We ran r2SCAN on ZrCo4Al (space group F-43m) and found that its largest atomic moment is 1.59 μB, its magnetisation is 0.80 T, its size of the spin polarisation at Fermi level is 51 % and its lead of parallel spins over the best other order is 43 meV per magnetic atom.